non-crystalline SrTiO3, reaction Ti-O + H2 → Ti-H + H-O of one molecule with one Ti-O bond, at one 1.84 Å bond picked for a low product, with the attacked Ti bonded to 5 O, and the leaving O to 1 Ti and 4 Sr at angles of 89°, 95°, 105° and 159° to the bond, in the product by r²SCAN+rVV10 (remark: a learned potential made the glass; other bonds change too; reducing the cations instead may be far more favourable; the attacked bond doesn't fully break) => Ti–O distance for the scissile bond (attacked to departing atom) 2.30 Å, separation between the Ti under attack and the incoming molecule's attacking H 1.97 Å, H(attacking)–H(transferred) distance 3.06 Å, leaving O–transferred H separation 0.97 Å